{"compound": "La6RhIr2", "space_group": "C2/c", "method": "DFT-r2SCAN", "mean Bader basin volume (La) [Å³]": 32.6, "mean Bader basin volume (Rh) [Å³]": 33.6, "mean Bader basin volume (Ir) [Å³]": 34.6}
{"compound": "orthorhombic C20H30Br2Th", "space_group": "Fmm2", "method": "r2SCAN+rVV10", "mean Bader basin volume (Th) [Å³]": 22.2, "mean Bader basin volume (C) [Å³]": 9.7, "mean Bader basin volume (H) [Å³]": 7.2, "mean Bader basin volume (Br) [Å³]": 40.6}
{"compound": "tetragonal calcium iridium palladium silicide CaIrPdSi2", "space_group": "I-4m2", "method": "DFT-r2SCAN", "mean Bader basin volume (Ca) [Å³]": 12.7, "mean Bader basin volume (Ir) [Å³]": 23.6, "mean Bader basin volume (Pd) [Å³]": 18.9, "mean Bader basin volume (Si) [Å³]": 14.7}
{"compound": "orthorhombic niobium iron boride Nb3FeB7", "space_group": "Cmcm", "method": "DFT-r2SCAN", "mean Bader basin volume (Nb) [Å³]": 11.8, "mean Bader basin volume (Fe) [Å³]": 8.7, "mean Bader basin volume (B) [Å³]": 7.9}
{"compound": "monoclinic tristrontium tungstate (Sr3WO6)", "space_group": "P21/c", "method": "DFT-r2SCAN", "mean Bader basin volume (Sr) [Å³]": 16.6, "mean Bader basin volume (W) [Å³]": 8.6, "mean Bader basin volume (O) [Å³]": 14.9}
{"compound": "TiPd2Zn", "space_group": "Fm-3m", "method": "DFT-r2SCAN", "mean Bader basin volume (Ti) [Å³]": 9.7, "mean Bader basin volume (Pd) [Å³]": 18.5, "mean Bader basin volume (Zn) [Å³]": 12.2}
{"compound": "monoclinic sodium manganese telluride Na3Mn2Te4", "space_group": "C2/c", "method": "r2SCAN+rVV10", "mean Bader basin volume (Na) [Å³]": 10.4, "mean Bader basin volume (Mn) [Å³]": 15.9, "mean Bader basin volume (Te) [Å³]": 49.9}
{"compound": "orthorhombic lanthanum indium sulfide La3InS6", "space_group": "P21212", "method": "DFT-r2SCAN", "mean Bader basin volume (La) [Å³]": 20.7, "mean Bader basin volume (In) [Å³]": 16.1, "mean Bader basin volume (S) [Å³]": 27.6}
{"compound": "orthorhombic barium lanthanum silicide BaLaSi2", "space_group": "Cmcm", "method": "DFT-r2SCAN", "mean Bader basin volume (Ba) [Å³]": 32.6, "mean Bader basin volume (La) [Å³]": 28.6, "mean Bader basin volume (Si) [Å³]": 28.6}
{"compound": "tetragonal intermetallic Pd2PtAg9", "space_group": "P4/mmm", "method": "DFT-r2SCAN", "mean Bader basin volume (Pd) [Å³]": 17.3, "mean Bader basin volume (Pt) [Å³]": 19.5, "mean Bader basin volume (Ag) [Å³]": 16.1}
{"compound": "monoclinic intermetallic Y4Co2Ga5", "space_group": "P2/m", "method": "DFT-r2SCAN", "mean Bader basin volume (Y) [Å³]": 16.0, "mean Bader basin volume (Co) [Å³]": 19.0, "mean Bader basin volume (Ga) [Å³]": 24.3}
{"compound": "monoclinic strontium orthosilicate (Sr2SiO4)", "space_group": "P21/m", "method": "DFT-r2SCAN", "mean Bader basin volume (Sr) [Å³]": 16.9, "mean Bader basin volume (Si) [Å³]": 2.8, "mean Bader basin volume (O) [Å³]": 16.8}
{"compound": "trigonal TlYGeBr6", "space_group": "P312", "method": "r2SCAN+rVV10", "mean Bader basin volume (Tl) [Å³]": 32.8, "mean Bader basin volume (Y) [Å³]": 14.8, "mean Bader basin volume (Ge) [Å³]": 17.5, "mean Bader basin volume (Br) [Å³]": 40.1}
{"compound": "rhombohedral intermetallic YCu9Ag2", "space_group": "R-3m", "method": "DFT-r2SCAN", "mean Bader basin volume (Y) [Å³]": 14.7, "mean Bader basin volume (Cu) [Å³]": 13.0, "mean Bader basin volume (Ag) [Å³]": 17.7}
{"compound": "monoclinic KMnPSe5", "space_group": "C2/m", "method": "r2SCAN+rVV10", "mean Bader basin volume (K) [Å³]": 22.4, "mean Bader basin volume (Mn) [Å³]": 10.4, "mean Bader basin volume (P) [Å³]": 15.4, "mean Bader basin volume (Se) [Å³]": 33.2}
{"compound": "tetragonal CaSb3O4Br3", "space_group": "I4mm", "method": "r2SCAN+rVV10", "mean Bader basin volume (Ca) [Å³]": 12.2, "mean Bader basin volume (Sb) [Å³]": 17.9, "mean Bader basin volume (O) [Å³]": 12.5, "mean Bader basin volume (Br) [Å³]": 31.4}